Computed values

Compound	System	Functional	Remark	Result
clean W(110)	reaction Mo(C6H6)2 → Mo(C6H6)* + C6H6* at a full inhibitor layer of butanethiol (bound by BuSH → C4H9* + S* + ½ H2; 2.7 per nm²), 1.48 nm² periodic slab, gas held at 10 Pa	transition-state theory on r²SCAN+rVV10	not checked against measurements; a by-product's leaving isn't counted; a spectator ligand has slipped on or left its metal; a structure isn't fully relaxed; from a constrained structure, not a true saddle; the inhibitors move aside, over an unknown barrier; with estimated vibrations	log10 of the net rate per site in s⁻¹, ignoring competing reactions (150 °C) -14.9; log10 of the net rate per site in s⁻¹, ignoring competing reactions (250 °C) -12.4; log10 of the net rate per site in s⁻¹, ignoring competing reactions (350 °C) -10.6
one Hf atom on free-standing monolayer 1H-MoS2 with two S vacancies, one in each face and as close as they can be	where it lands, in a periodic sheet of 79 atoms	r²SCAN+rVV10	-	highest filled level relative to the vacuum (on the atom's side) -5.51 eV; lowest empty level relative to the vacuum (on the atom's side) -4.31 eV